First-principles data

PbSbO₂F (space group P2₁/m, No. 11) by SevenNet-0 (machine-learned potential) => energy of formation -1.63 eV/atom